{"compound": "BaCu2GeS4", "space_group": "P3_121, no. 152", "system": "absolute temperature 300 K", "method": "DFT-r2SCAN", "3rd-order/2nd-order force ratio in percent for thermal displacements with classical statistics": 21, "Γ_4ph as a percentage of Γ_total for heat-carrying phonons": 8, "coherences' conductivity κ_C as a percentage of total lattice thermal conductivity": 11}
{"compound": "Ba4PtTi2O10", "space_group": "Cmce, no. 64", "system": "absolute temperature 300 K", "method": "DFT-r2SCAN", "3rd-order/2nd-order force ratio in percent for thermal displacements with classical statistics": 16, "Γ_4ph as a percentage of Γ_total for heat-carrying phonons": 14, "coherences' conductivity κ_C as a percentage of total lattice thermal conductivity": 21}
{"compound": "BaLa4Cu4FeO13", "space_group": "P4/m, no. 83", "system": "absolute temperature 300 K", "method": "r²SCAN+U", "3rd-order/2nd-order force ratio in percent for thermal displacements with classical statistics": 17, "Γ_4ph as a percentage of Γ_total for heat-carrying phonons": 7, "coherences' conductivity κ_C as a percentage of total lattice thermal conductivity": 21}
{"compound": "Cu2ZnSnSe3S", "space_group": "Cm, no. 8", "system": "absolute temperature 300 K", "method": "DFT-r2SCAN", "3rd-order/2nd-order force ratio in percent for thermal displacements with classical statistics": 22, "Γ_4ph as a percentage of Γ_total for heat-carrying phonons": 15, "coherences' conductivity κ_C as a percentage of total lattice thermal conductivity": 2}